La2Al3Si in Pmm2, H_i center by DFT-r2SCAN => Eb of one added H atom 0.49 eV, excess volume of the cell with one added H atom over the pristine cell -1.6 Å³, Δμ_tot of the cell upon incorporation of a single H atom 0.00 Bohr magnetons
VCr2B4 in Immm, H_i center by DFT-r2SCAN => Eb of one added H atom -0.86 eV, excess volume of the cell with one added H atom over the pristine cell 3.2 Å³, Δμ_tot of the cell upon incorporation of a single H atom 0.02 Bohr magnetons
HoIr2Si2 in P4/nmm, interstitial H by DFT-r2SCAN (remark: 4f moments left out) => Eb of one added H atom -0.40 eV, excess volume of the cell with one added H atom over the pristine cell 2.2 Å³, Δμ_tot of the cell upon incorporation of a single H atom 0.00 Bohr magnetons
NdScTe3 in Cmcm, H_i center by DFT-r2SCAN (remark: 4f moments left out) => Eb of one added H atom -1.15 eV, excess volume of the cell with one added H atom over the pristine cell 2.4 Å³, Δμ_tot of the cell upon incorporation of a single H atom 0.00 Bohr magnetons
BaGdPt2 in Pmn21, H_i center by DFT-r2SCAN (remark: sensitive to the k-mesh) => Eb of one added H atom 0.24 eV
Tb2Rh3Ge5 in Ibam, H_i center by DFT-r2SCAN (remark: 4f moments left out) => Eb of one added H atom -0.29 eV, excess volume of the cell with one added H atom over the pristine cell 3.6 Å³, Δμ_tot of the cell upon incorporation of a single H atom 0.31 Bohr magnetons
SrAl2 in Imma, H_i center by DFT-r2SCAN => Eb of one added H atom 0.23 eV, excess volume of the cell with one added H atom over the pristine cell 4.9 Å³, Δμ_tot of the cell upon incorporation of a single H atom 0.00 Bohr magnetons
δ-Ni2Al3 in P-3m1, H_i center by DFT-r2SCAN => Eb of one added H atom -0.37 eV, excess volume of the cell with one added H atom over the pristine cell 2.0 Å³, Δμ_tot of the cell upon incorporation of a single H atom 0.00 Bohr magnetons